First-principles data

We ran r2SCAN+rVV10 on (3-dimethylaminopropyl)dimethylindium adsorbed on hydroxylated wurtzite ZnO(0001), with 5.6 bridging OH per nm² (molecular adsorption, coverage 0.92 nm⁻²) (remark: partly dissociated, with a bond stretched by over 18%; the slab has an unscreened polarization field; a bond of the surface opens) and found that its shortest In-O bond length between adsorbate and surface is 2.20 angstrom, its shortest N-Zn bond length between adsorbate and surface is 2.14 angstrom, its largest Δr(In–N) upon adsorption is 2.430 angstrom and its largest Δr(In–C) upon adsorption is 0.022 angstrom. We ran r2SCAN+rVV10 on (3-dimethylaminopropyl)dimethylindium adsorbed on amorphous InGaZnO4 with 6.9 OH per nm² (molecular adsorption, coverage 0.86 nm⁻²) (remark: partly dissociated, with a bond stretched by over 18%; one small patch, and a learned potential made the glass; the surface is metastable, as it has a lower form; a bond of the surface opens) and found that its shortest In-O bond length between adsorbate and surface is 2.25 angstrom, its shortest N-Zn bond length between adsorbate and surface is 2.14 angstrom, its largest Δr(In–N) upon adsorption is 2.830 angstrom, its largest Δr(C–N) upon adsorption is 0.022 angstrom and its largest Δr(In–C) upon adsorption is 0.020 angstrom.